Computed values

Task: estimate the rev-vdW-DF2 result for the reaction Ta((CH3)3CN)(HN(CH3)2)(N(CH3)2)2N* → Ta((CH3)3CN)(N(CH3)2)2N* + HN(CH3)2* on N-terminated ε-TaN(10-11).
Answer: transition-state Ta–N bond length for the bond being broken 3.18 angstrom, TS imaginary mode frequency with a frozen slab (absolute value) 76 cm⁻¹, net adsorbate charge at the transition state from Bader analysis -0.98 e and ΔZPE‡ (forward) -0.06 eV